DFT results

r2SCAN+rVV10 predicts that the reaction Mo(cht)(CO)3 → C10H7MoO3* + H* (by C-H scission; Mo(cht)(CO)3 = tricarbonyl(cycloheptatriene)molybdenum) on bare (111) face of copper (0.88 nm² supercell) (remark: crowded by its periodic images) has a Bader charge of the reacting Cu atom at the transition state of 0.17 e, a Bader charge of the reacting C atom at the transition state of -0.06 e and a Bader charge of the reacting H atom at the transition state of -0.14 e.